| formula | space group | system | functional | remark | result |
|---|---|---|---|---|---|
| shorted wurtzite-Al0.67Sc0.33N (0001) capacitor with Mo(110) as the lower and Al(111) as the upper electrode | - | 8 cation planes thick, ordered alloy with zigzag chains of the rarer cation, bcc Mo and fcc Al strained to fit the film, abrupt single-domain model | PBEsol on r²SCAN+rVV10 geometries | not checked against measurements; an electrode reconstructed | difference in average electron barrier height of the two interfaces (polarization up minus down) -0.18 eV; ΔE (P_up state minus P_down state) 0.12 J/m^2 |
| amorphous In-Ga-Zn oxide (In:Ga:Zn = 4:1:1) | - | O atom (bonded to 4 In; to 2 In and 1 Ga without the defect; 1.73 Å from the defect) at an O vacancy (charge +2; the missing O was bonded to 4 In; nearest metals In at 2.0 Å, In at 2.3 Å, In at 2.5 Å, In at 2.6 Å and In at 3.1 Å) | r2SCAN meta-GGA | such values missed their lab check; a learned potential made the glass; includes a lasting rearrangement of the glass | ¹⁷O C_Q 3.72 MHz; η_Q 0.34 |
| Si(110) slab with H atoms on the remaining surface sites | - | band of the antisymmetric deformation of GeH3 bonded to Ge (4 modes per cell) at the reacting site after the step Ge2H6(g) → GeH3* + GeH3* (at two bonded surface atoms (bare Ge and bare Ge)), 1.3 nm² cell | rev-vdW-DF2 | not checked against measurements; the product may have lower forms | IR intensity per cell with the field normal to the surface 3.2 km/mol |
| monoclinic zirconium(IV) oxide | P21/c | lead atom occupying a zirconium lattice site (PbZr), charge -1, spin 1/2, about C1 symmetry, nucleus: O with 3 Zr at 2.10 to 2.22 Å and 1 Pb at 2.43 Å, 2.43 Å from the atom with the most spin | HSE06 hybrid DFT | this charge is never the stable one | p contribution to the site's PAW-sphere spin magnetisation 0.038 electrons |
| hydroxylated (-111) surface of monoclinic HfO2 with 2.3 terminal and 2.3 bridging OH groups per nm² | - | C atom (bonded to 3 H and N; one of 4 alike) of intact adsorbed SiH2(NMe2)2, coverage 0.76 per nm² | r²SCAN+rVV10 | a bond of the surface opens | d_min(C–H) 1.09 angstrom; longest C–H bond 1.10 angstrom; bond length d(C-N) 1.45 angstrom; height above the topmost non-hydrogen atom of the adsorbate-free surface 2.2 angstrom |
| GaAs | F-43m | Ga vacancy at the Ga core of the Frank partial of vacancy type, Burgers vector 1/3⟨111⟩, line along ⟨110⟩, fault plane (111), lowest core structure found, one defect per 16.0 Å of line | r2SCAN meta-GGA | - | distance r from the core center, most stable site, charge state -1 0.8 angstrom; excess Voronoi volume, in the undecorated dislocation core, of the lowest-energy site for defect charge -1 9.4 % |
| elemental rhodium (Rh) | Fm-3m | (5 3 -1) free surface, unreconstructed, vicinal to (110) | DFT (PBEsol) | not checked against measurements | work function Φ 4.73 eV |
| β-Ga2O3 | C2/m | Mo on Ga's site, on the Ga site with 6 O neighbours at a mean 2.00 Å, net spin 1 μB at charge +2 and 2 μB at charge +1 | HISS | the carrier changes its orbital on the way; such barriers missed their lab check, and real ones can be far lower | ΔE_b for e⁻ capture (Marcus), initial charge state +2 0.80 eV |